{"formula": "PtCu2Al2", "sg": "P3m1", "case": "(11-20) surface, 8.1 Å film", "xc": "r2SCAN", "mean NN distance [angstrom]": 2.456, "film thickness measured between the outermost atomic centers [angstrom]": 6.269, "minimum atomic pair distance r_min [angstrom]": 2.371}
{"formula": "V5Al3", "sg": "I4/mmm", "case": "(100) surface, 9.1 Å film", "xc": "HSE06", "density of states within about 0.2 eV of the Fermi energy [states/eV per atom]": 0.540}
{"formula": "Cr (chromium)", "sg": "#229", "case": "As_Cr defect, 1 in 32", "xc": "PBEsol+DMFT", "maximum long-time d-shell magnetic moment in the paramagnetic phase [μB]": 0.134, "largest instantaneous d-shell moment m_inst [μB]": 1.938}
{"formula": "SrHfIr2Al", "sg": "I-4m2", "case": "(100) surface, 17.0 Å film", "xc": "SevenNet-0 (machine-learned potential)", "E_surf [J m-2]": 1.15}
{"formula": "Hf2Fe3Sn", "sg": "#194", "xc": "r2SCAN", "density of states within about 0.4 eV of the Fermi energy [states/eV per atom]": 0.516, "spin polarization around the Fermi energy [%]": 0.43, "largest single-site spin moment (m_max) [μB]": 2.119}
{"formula": "Cu2InSe2S", "sg": "Cc", "xc": "HSE06", "remark": "doubtful: it includes the strain energy of another functional's geometry", "ΔEf [eV/atom]": -0.43}
{"formula": "NaAlPb2O6", "sg": "R3", "case": "neutral Na-on-Al antisite, 40-atom cell, from the pure elements", "xc": "LDA", "remark": "doubtful: it includes the strain energy of another functional's geometry", "E_f [eV]": 8.69}
{"formula": "CsLiCd3O4", "sg": "#8", "case": "neutral V_Cd defect (site 1 of 3), 27-atom cell, from the pure elements", "xc": "MACE-MPA-0 (machine-learned potential)", "E_f [eV]": 3.36}
{"formula": "Mg7Sb", "sg": "#187", "case": "neutral V_Mg defect (site 1 of 3), 48-atom cell, Mg-rich", "xc": "r2SCAN", "remark": "doubtful", "E_f [eV]": 0.98}
{"formula": "MgAg2SnTeSe3", "sg": "#8", "xc": "HSE06", "ρ_calc [g/cm3]": 5.176, "mean NN distance [angstrom]": 2.611, "lattice parameter along the a axis [angstrom]": 8.652, "lattice parameter b [angstrom]": 8.495, "c-axis lattice parameter [angstrom]": 7.640, "conventional unit cell angle β [deg]": 124.3}
{"formula": "MgCd2SeTe2", "sg": "#8", "case": "neutral Mg_Cd defect (site 3 of 4), 36-atom cell, from the pure elements", "xc": "HSE06", "E_f [eV]": -1.06}
{"formula": "CuFeCoGe2", "sg": "#51", "case": "Li_Cu defect, 25% Li", "xc": "LDA (VWN)", "density of states within about 0.4 eV of the Fermi energy [states/eV per atom]": 0.661}
{"formula": "BaPdZnSb2", "sg": "P4/nmm", "xc": "PET-MAD-S 1.6 (machine-learned potential)", "arithmetic mean of the Voigt and Reuss shear moduli [GPa]": 24.98, "Young's modulus (Voigt–Reuss–Hill average) [GPa]": 65.70, "C11 [GPa]": 88.89, "C12 [GPa]": 43.22, "C13 [GPa]": 46.36, "C33 [GPa]": 83.40}
{"formula": "Y3Ag3Al8", "sg": "C2/m", "xc": "r2SCAN", "lattice parameter along the a axis [angstrom]": 13.45, "lattice parameter b [angstrom]": 9.722, "c-axis lattice parameter [angstrom]": 4.379}
{"formula": "MgMnSn", "sg": "#129", "case": "Ca_Mg defect, 1 in 8", "xc": "GAM", "density of states within about 0.4 eV of the Fermi energy [states/eV per atom]": 0.586, "spin polarization around the Fermi energy [%]": -37.07, "net spin magnetic moment per cell [μB]": 30.34, "largest single-site spin moment (m_max) [μB]": 3.840}
{"formula": "SrGeF", "case": "(11-20)-oriented slab, about 8 Å thick (on the ordered crystal's own axes), with Sn for the outermost Ge", "xc": "PBEsol", "mean NN distance [angstrom]": 2.477, "separation of the outermost nuclei along the surface normal [angstrom]": 7.098, "dNN between a substituted site and the rest of the film [angstrom]": 2.695}